Computed values

| Compound | Symmetry | Theory | Remark | Electron band mass [m₀] |
|---|---|---|---|---|
| AlGaSe5 | I-4 | AM05 | doubtful | 0.23 |
| Cs2KTlF4 | Cm, monoclinic | r2SCAN-L | - | 0.83 |
| HgSn2ZnS4 | C2/m | HSE | - | 0.23 |
| TiSi3C4 | Amm2, orthorhombic | GLLB-SC | doubtful | 0.60 |
| LiCaBi | P6_3mc, hexagonal | HLE16 | - | 0.23 |
| ordered CsZnAs0.25P0.75 | Imm2, orthorhombic | r²SCAN | doubtful | 0.37 |
| NaAcPb2Se2S2 | Imm2, orthorhombic | r²SCAN | - | 0.18 |
| BaSrAuP | F-43m, cubic | WC | - | 0.14 |
| GaAlBAs3 | P3m1, trigonal | r2SCAN+D3(BJ) | - | 0.13 |
| NaCd2GaSe4 | I-4 | r²SCAN | - | 0.15 |
| Mg4ZnCdS6 | C2/m | vdW-DF2 | - | 0.34 |
| ordered Hg0.5Zn0.5S0.25Te0.5Se0.25 | Pm, monoclinic | HSE | - | 0.08 |